HfO2(-111) (monoclinic, hydroxylated, 2.3 terminal OH nm⁻² + 2.3 bridging OH nm⁻²), O atom (in C12H27HfO3; bonded to C and Hf) of the adsorbed product of the step O-H* + Hf(OtBu)4 → O-Hf(OtBu)3* + tBuOH, adsorbed at a surface density of 0.76 × 10¹⁴ per cm² / HSE06 ΔSCF on r²SCAN+rVV10 geometries (remark: its lab check passed, but had no case like this; the product may have lower forms) / O 1s core-level binding energy (CLBE, from the surface's pre-adsorption vacuum level, aligned to one measured peak) 536.14 eV / O 1s core-level shift with respect to the substrate line 0.94 eV
α-cristobalite SiO2(101) surface with 4.9 single silanol groups per nm², surface O atom (bonded to Si, and to Hf of the adsorbate; 0.4 Å below the adsorbate-free surface's top heavy atom) beside the adsorbed product of the step O-Hf(NEtMe)3* + H2O2 → O-Hf(NEtMe)2(OOH)* + HNEtMe (earlier: Hf(NEtMe)4 binds at O-H and loses NEtMe as HNEtMe), adsorbed at a surface density of 0.61 × 10¹⁴ per cm² / r²SCAN ΔSCF on r²SCAN+rVV10 geometries (remark: its lab check passed, but had no case like this; the product may have lower forms) / O 1s core-level binding energy (CLBE, from the surface's pre-adsorption vacuum level, aligned to one measured peak) 536.30 eV / O 1s core-level shift with respect to the substrate line -1.67 eV / initial-state term of ΔEB(O 1s) relative to the substrate line -1.03 eV / O 1s core-level shift from the substrate line (final-state part only) -0.64 eV
0.25 ML O(hcp)/Ru(0001)-(2×2), O atom (bonded to H and C; donating an H bond to O) of intact adsorbed hexafluoroacetylacetone (enol), adsorbed at a surface density of 0.99 × 10¹⁴ per cm² / RPBE ΔSCF on r²SCAN+rVV10 geometries (remark: its lab check passed, but had no case like this) / O 1s binding energy (referenced to the Fermi level, calibrated to one measured line) 532.93 eV
clean Cu(111), O atom (bonded to C, and to Cu of the surface) of intact adsorbed tBuCOOH, adsorbed at a surface density of 1.14 × 10¹⁴ per cm² / RPBE ΔSCF on r²SCAN+rVV10 geometries (remark: its lab check passed, but had no case like this) / O 1s binding energy (referenced to the Fermi level, calibrated to one measured line) 532.00 eV
bare (100) face of TiN, O atom (bonded to C, and to Ti of the surface) of intact adsorbed MeCHO, adsorbed at a surface density of 0.86 × 10¹⁴ per cm² / r²SCAN ΔSCF on r²SCAN+rVV10 geometries (remark: its lab check passed, but had no case like this) / O 1s binding energy (referenced to the Fermi level, calibrated to one measured line) 530.51 eV
hydroxyl-covered (0001) face of alpha-Al2O3 bearing 15.3 bridged OH groups per square nanometre, surface O atom (bonded to 2 H and 2 Al; donating an H bond to Cl, donating 2 H bonds to O; level with the adsorbate-free surface's top heavy atom) beside reacted HCl (split into Cl (with no bond to the surface) and H (on O)), adsorbed at a surface density of 0.73 × 10¹⁴ per cm² / HSE06 ΔSCF on r²SCAN+rVV10 geometries (remark: its lab check passed, but had no case like this; other products may be lower) / O 1s core-level binding energy (CLBE, from the surface's pre-adsorption vacuum level, aligned to one measured peak) 537.29 eV / O 1s core-level shift with respect to the substrate line 3.13 eV
clean amorphous InGaZnO4, O atom (in ClMoO2; bonded to Mo, and to Ga of the surface) of reacted MoO2Cl2 (split into ClMoO2 (on Ga and O) and Cl (on Zn)), adsorbed at a surface density of 0.86 × 10¹⁴ per cm² / r²SCAN ΔSCF on r²SCAN+rVV10 geometries (remark: its lab check passed, but had no case like this; one small patch, and a learned potential made the glass; other products may be lower) / O 1s core-level binding energy (CLBE, from the surface's pre-adsorption vacuum level, aligned to one measured peak) 538.05 eV / O 1s core-level shift with respect to the substrate line 2.01 eV / initial-state term of ΔEB(O 1s) relative to the substrate line 1.95 eV / O 1s core-level shift from the substrate line (final-state part only) 0.06 eV
ZnO(0001) (wurtzite, hydroxylated, 5.6 bridging OH/nm²), surface O atom (bonded to H and Zn, and to Zr of the adsorbate; donating an H bond to O; 0.6 Å above the adsorbate-free surface's top heavy atom) beside the adsorbed product of the step O-H* + ZrCl4 → O-ZrCl3* + HCl, adsorbed at a surface density of 0.92 × 10¹⁴ per cm² / PBEsol ΔSCF on r²SCAN+rVV10 geometries (remark: its lab check passed, but had no case like this; the slab has an unscreened polarization field; the slab's own field lowers the top's lines by roughly 0.2 eV against the substrate's; the product may have lower forms) / O 1s core-level binding energy (CLBE, from the surface's pre-adsorption vacuum level, aligned to one measured peak) 534.19 eV / O 1s core-level shift with respect to the substrate line 0.66 eV
hydroxylated monoclinic ZrO2(-111), with 4.5 bridging OH per nm², surface O atom (bonded to H and 3 Zr; 1.0 Å below the adsorbate-free surface's top heavy atom) beside reacted NF3 (split into NO (with O from the slab, with no bond to the surface) and 3 × F (on Zr)), coverage 0.75 per nm² / HSE06 ΔSCF on r²SCAN+rVV10 geometries (remark: its lab check passed, but had no case like this; other products may be lower) / O 1s core-level binding energy (CLBE, from the surface's pre-adsorption vacuum level, aligned to one measured peak) 536.38 eV / O 1s core-level shift with respect to the substrate line 1.75 eV
Si(111)–OH (one Si–OH bond on each surface Si), surface O atom (bonded to Si, and to Si of the adsorbate; level with the adsorbate-free surface's top heavy atom) beside the adsorbed product of the step O-H* + SiMe3(NMe2) → O-SiMe3* + HNMe2, adsorbed at a surface density of 0.87 × 10¹⁴ per cm² / HSE06 ΔSCF on r²SCAN+rVV10 geometries (remark: its lab check passed, but had no case like this; an idealized termination; the product may have lower forms) / O 1s core-level binding energy (CLBE, from the surface's pre-adsorption vacuum level, aligned to one measured peak) 535.59 eV
clean Mo(110), O atom (in CO; bonded to C, and to Mo of the surface) of reacted CO2 (split into O (on Mo) and CO (on Mo)), adsorbed at a surface density of 0.89 × 10¹⁴ per cm² / RPBE ΔSCF on r²SCAN+rVV10 geometries (remark: other products may be lower) / O 1s binding energy (referenced to the Fermi level, calibrated to one measured line) 531.03 eV
(2×2)-O_fcc/Ir(111) at θ_O = 0.25, surface O atom (bonded to 3 Ir, and to Si of the adsorbate; 0.2 Å above the adsorbate-free surface's top heavy atom) beside intact adsorbed SiH2I2, adsorbed at a surface density of 0.98 × 10¹⁴ per cm² / RPBE ΔSCF on r²SCAN+rVV10 geometries (remark: its lab check passed, but had no case like this; at best metastable, as a reacted form is lower) / O 1s binding energy (referenced to the Fermi level, calibrated to one measured line) 530.68 eV
amorphous HfO2 capacitor with TaN(001) electrodes, O atom (bonded to 4 Hf at 2.14 to 2.81 Å and 1 Ta at 2.16 Å; 2.0 Å into the amorphous HfO2 from the electrode's outer plane) in a stack / LAK ΔSCF on r²SCAN geometries (remark: atoms' shifts narrowly missed their lab check; one small model of the interface; the oxide's binding energies are probably too high) / O 1s binding energy relative to the Fermi level, calibrated to one measured line 531.06 eV
bare Ge(100), with buckled dimers (p(2×2)), O atom (in C5MoO5; bonded to C; one of 5 alike) of reacted Mo(CO)6 (split into C5MoO5 (on Ge) and CO (on Ge)), coverage 0.78 per nm² / PBEsol ΔSCF on r²SCAN+rVV10 geometries (remark: its lab check passed, but had no case like this; other products may be lower; less sure, as electrons probably drifted into a level that the hole pulls down) / O 1s core-level binding energy (CLBE, from the surface's pre-adsorption vacuum level, aligned to one measured peak) 537.77 eV
amorphous HfO2 capacitor with Ti3AlC(001) electrodes, O atom (bonded to 3 Hf at 2.13 to 2.25 Å and 1 Ti at 2.31 Å; 2.4 Å into the amorphous HfO2 from the electrode's outer plane) in a stack / r²SCAN ΔSCF (remark: atoms' shifts narrowly missed their lab check; one small model of the interface; the stack's own moments are left out; the oxide's binding energies are probably too high) / O 1s binding energy relative to the Fermi level, calibrated to one measured line 531.34 eV
orthorhombic Hf0.5Zr0.5O2 thin film between (111)-oriented TiN electrodes, with 5.6 additional oxygen atoms per square nanometer, O atom (bonded to 3 Ti at 2.03 to 2.64 Å and 2 Hf at 2.14 to 2.27 Å; 2.3 Å from the defect's centre; 1.5 Å into the orthorhombic Hf0.5Zr0.5O2 from the electrode's outer plane that the polarization points towards) at F on O's site (2.0 Å into the orthorhombic Hf0.5Zr0.5O2 from the electrode's outer plane that the polarization points towards) in a stack / LAK ΔSCF on r²SCAN geometries (remark: atoms' shifts narrowly missed their lab check; one small model of the interface; the oxide has a head-to-head domain wall; the oxide's binding energies are probably too high) / O 1s binding energy relative to the Fermi level, calibrated to one measured line 531.29 eV